Calculated properties

## wurtzite GaN (P63mc), Mn on Ga's site next to a vacancy of Ga, net spin 4 μB at charge +1 and 5 μB at charge 0
HISS results
remark: the spin is unsure
generalised configuration coordinate offset ΔQ between the +1 and 0 charge states: 1.58 amu^½ Å
largest single-atom relaxation between charge states +1 and 0: 0.15 Å

## monoclinic hafnia (P2₁/c), sulfur dopant on an oxygen site, oxygen site having 3 hafnium neighbours, mean distance 2.08 Å, excess of spin-up over spin-down worth 0 μB at charge +6 and 1 μB at charge +5, charge +6 relaxed to a metastable form
DD-r2SCAN results
remark: it has rearranged away from the named sites; the same atoms are lower as another defect; one charge is never the lowest (negative U); an unsure charge correction
generalised configuration coordinate offset ΔQ between the +6 and +5 charge states: 5.85 amu^½ Å
largest single-atom relaxation between charge states +6 and +5: 0.79 Å

## diamond cubic Si (Fd-3m), Al on Si's site next to Au on Si's site, net spin 1 μB at charge -1 and 0 μB at charge -2
r2SCAN results
remark: one charge would lose its carrier to a band
generalised configuration coordinate offset ΔQ between the -1 and -2 charge states: 2.06 amu^½ Å
largest single-atom relaxation between charge states -1 and -2: 0.10 Å

## beta-silicon nitride, selenium dopant on a nitrogen site, nitrogen site having 3 silicon neighbours, mean distance 1.73 Å, excess of spin-up over spin-down worth 1 μB at charge +2 and 0 μB at charge +1, charge +1 relaxed to a metastable form
DD-r2SCAN results
generalised configuration coordinate offset ΔQ between the +2 and +1 charge states: 1.23 amu^½ Å
largest single-atom relaxation between charge states +2 and +1: 0.16 Å

## 4H-silicon carbide, tungsten dopant on a silicon site, at the k site of Si, total magnetic moment 1 μ_B for q = +1 and 2 μ_B for q = 0
HSE06 results
generalised configuration coordinate offset ΔQ between the +1 and 0 charge states: 0.86 amu^½ Å
largest single-atom relaxation between charge states +1 and 0: 0.06 Å

## quartz (silicon dioxide) (P3₂21), phosphorus dopant on an oxygen site, spin-polarized, total moment 1 μB at charge state +2 and 2 μB at charge state +1, not the lowest-energy structure but a metastable one at charge state +1
r2SCAN results
remark: it has rearranged away from the named sites
generalised configuration coordinate offset ΔQ between the +2 and +1 charge states: 8.44 amu^½ Å
largest single-atom relaxation between charge states +2 and +1: 0.74 Å